compound  space group  case  method  remark  result
B2 NiMn  -  Cu$_\text{Ni}$ defect, 1 out of 16  r2SCAN  -  DOS near E$_F$ (about ±0.4 eV) 0.455 states/eV per atom; spin polarization around the Fermi energy -31.27 %; total magnetic moment per cell 75.04 μ_B; largest local magnetic moment (spin contribution) 3.846 μ_B
lanthanum yttrium selenide LaY$_4$Se$_5$  R$\bar{3}$m, No. 166  -  PET-OMAD-S (machine-learned potential)  -  elastic tensor component C$_{44}$ 60.50 GPa; Poisson's ratio ν$_H$ in the Hill approximation 0.347; v$_L$ (polycrystal) 4.274 km s⁻¹; shear sound speed (polycrystalline) 2.067 km s⁻¹; Θ$_D$ (elastic) 240.3 K
ScPbIO$_6$  P312, No. 149  H$_\text{i}^{0}$ defect, periodic cell with 27 atoms  PBEsol  -  total magnetic moment per cell 1 μ_B; largest local magnetic moment (spin contribution) 0.151 μ_B
LaMn$_{12}$ intermetallic  I4/mmm, No. 139  Mo$_\text{Mn}$ defect (14-fold site), dopant: Mo, 8.33%  r2SCAN  doubtful  length of lattice vector a 8.824 Å; unit cell dimension c 5.074 Å; average distance from the dopant site to its nearest neighbor 2.407 Å; volumetric strain based on volume per atom 7.239 %